Q: What does r2SCAN meta-GGA give for LuY₃H₄ in Fm-3m, cubic?
A: The energy of formation is -0.57 eV per atom.

Q: What does r2SCAN meta-GGA give for monoclinic Rb₂KYF₆?
A: The energy of formation is -3.58 eV per atom.

Q: What does r2SCAN+rVV10 give for Cs₆BrCl in Fm-3m, cubic?
A: The density is 2.17 g/cm³, the cohesive energy is 1.91 eV/atom and the states at Fermi level is 0.677 per eV per atom.

Q: What does r2SCAN meta-GGA give for K2FeH7 in Imm2 (no spin)?
A: The volume is 13.6 Å³ per atom.

Task: estimate the r2SCAN+rVV10 result for sulfur trioxide (SO₃) in P3₁, trigonal.
Answer: calculated band gap 5.89 eV

Task: estimate the r2SCAN+U result for NiSnF₆ in R-3, rhombohedral.
Answer: largest atomic moment 1.76 μB, magnetisation 0.00 T and lead of parallel spins over the best other order -1 meV per magnetic atom

Q: What does HSE06 hybrid DFT give for BaSrZr₂O₆ in Pmc2₁, orthorhombic?
A: The calculated band gap is 5.01 eV.

As measured, Ba3V2O8 (R-3m) has a density of 5.14 g/cm³.
Task: estimate the r2SCAN meta-GGA result for palmierite-type barium orthovanadate.
Answer: density 5.16 g/cm³, energy above competing phases -141 meV/atom and cohesive energy 6.08 eV/atom

Q: What does r2SCAN meta-GGA give for Ba₂CrOsO₆ in R3m, rhombohedral?
A: The energy of formation is -2.39 eV per atom.

Task: estimate the r2SCAN+rVV10 result for Rb₂PtAs₂ in Cmcm, orthorhombic.
Answer: density 5.73 g/cm³, energy above competing phases -10 meV/atom and cohesive energy 3.38 eV/atom

Task: estimate the r2SCAN+U result for Bi₂MnFeO₆ in C2/m, monoclinic.
Answer: density 7.20 g/cm³ and energy above competing phases 16 meV/atom

Measurements on Si3N4 (Fd-3m) find a bulk modulus of 308 GPa (γ).
Q: What does DFT (PBE) give for spinel silicon nitride?
A: The bulk modulus is 293 GPa.

Task: estimate the r2SCAN meta-GGA result for BaInSn in P-6m2.
Answer: net moment 0.00 μB per atom

Task: estimate the r2SCAN+rVV10 result for Na₅Cu₃Au₂O₁₀ in P-1, triclinic.
Answer: volume 12.0 Å³ per atom

Task: estimate the r2SCAN meta-GGA result for Ni₂Ga in P6₃/mmc, hexagonal (spin polarization neglected).
Answer: shear modulus 45 GPa and Young's modulus 124 GPa

Task: estimate the r2SCAN+U result for K₇Co₈O₁₆ in P4mm, tetragonal (remark: the magnetic order is undecided).
Answer: net moment 0.01 μB per atom